MgSnSb<sub>2</sub> (I-42d, #122) / r2SCAN+rVV10 / square root of the c-axis mean-square displacement (MSD) of Mg at 298 K 0.145 Å / 298 K rms displacement ⟨u_⊥c²⟩^(1/2) of magnesium atoms 0.141 Å / square root of the c-axis mean-square displacement (MSD) of Sn at 298 K 0.117 Å / 298 K rms displacement ⟨u_⊥c²⟩^(1/2) of tin atoms 0.126 Å / square root of the c-axis mean-square displacement (MSD) of Sb at 298 K 0.126 Å / 298 K rms displacement ⟨u_⊥c²⟩^(1/2) of antimony atoms 0.124 Å